DFT results

Formula  Space group  Case  Theory  Remark  Isotropic ¹⁷⁷Hf hyperfine coupling a [MHz]  Axial ¹⁷⁷Hf hyperfine coupling b (A∥ = a + 2b) [MHz]
polar orthorhombic hafnium dioxide  Pca21  Y–vacancy defect pair (Y_{Hf}–v_{O}), charge 0, spin 1/2, on the O site with 3 Hf at a mean 2.10 Å, about C1 symmetry, nucleus: Hf with 6 O at 2.03 to 2.20 Å, with the most spin  DD-PBE0 on HSE06 geometries  hardly checked against measurements for such a metal; the electron may be partly the host's own; the orbital term is left out, and may be large; the isotropic part lacks core polarization  142  10.9